1. C2 Mo1 Ti1 [R-3m], P = 9 GPa: PBE mean atomic volume 9.9 Å^3/atom
2. As1 B1 In1 Sb1 [Pmm2]: PBE mean atomic volume 23.6 Å^3/atom